MgNb2Ti in #6 was studied in r2SCAN, where its mean atomic volume equals 18.8 Å3/atom.

Within AFQMC on the volume (against r2SCAN), Y2BeO4 in I4/mmm is found to have an auxiliary-field quantum Monte Carlo correction to the volume of -0.1 %.